DFT results

cubic RbI(100) covered by cubic ScPt3(100) by r²SCAN+rVV10 => shortest distance across 2.82 Å, interface dipole 2.21 eV
Fm-3m Al(111) on C2/c Al2Ge2O7(100) by r²SCAN+rVV10 => shortest distance across 1.73 Å, interface dipole -1.58 eV
cubic C(110) covered by trigonal SiO2(10-11), coincidence cell 2 by r²SCAN+rVV10 => shortest distance across 1.40 Å
stannite-type Cu2CdSnTe4(001) covered by cubic YSe(100) by r²SCAN+rVV10 => shortest distance across 2.77 Å, interface dipole -1.66 eV
γ-Sr2GeSe4(010) covered by cubic VH2(110) by r²SCAN+rVV10 => shortest distance across 2.37 Å, interface dipole 1.08 eV
hexagonal Na3P(0001) covered by α-Ga(001) by r²SCAN+rVV10 => shortest distance across 2.36 Å, interface dipole 2.14 eV
cubic Na2S(110) covered by trigonal Co2AlSi2(01-11), coincidence cell 4 by r²SCAN+rVV10 => shortest distance across 2.42 Å, interface dipole 2.13 eV
tetragonal AlInAs2(100) [zincblende (110)] covered by cubic LaB6(111) by r²SCAN+rVV10 => shortest distance across 2.11 Å, interface dipole -0.870 eV
orthorhombic BaAu2P4(011) covered by body-centered cubic Li(110) by r²SCAN+rVV10 => shortest distance across 2.37 Å, interface dipole -1.08 eV
C2/m BiS2(10-1) on F-43m InP(100) by r²SCAN+rVV10 => shortest distance across 2.03 Å
proustite Ag3AsS3(11-20) covered by cubic TiRu(100) by r²SCAN+rVV10 => shortest distance across 2.33 Å, interface dipole -1.02 eV
cubic ZnGa2O4(100) covered by face-centered cubic Au(100) by r²SCAN+rVV10 => shortest distance across 2.23 Å
I4/mmm NbGa3(101) on C2/c Al2Ge2O7(100) by r²SCAN+rVV10 => shortest distance across 1.84 Å, interface dipole -0.669 eV
tetragonal CuGaS2(101) covered by trigonal BiPO4(10-10) by r²SCAN+rVV10 => shortest distance across 1.85 Å
tetragonal Na2HgO2(110) covered by hexagonal MgB2(10-11) by r²SCAN+rVV10 => shortest distance across 1.42 Å, interface dipole 0.745 eV
orthorhombic Sb2Se3(101) covered by cubic VN(100) by r²SCAN+rVV10 => shortest distance across 2.61 Å, interface dipole -1.07 eV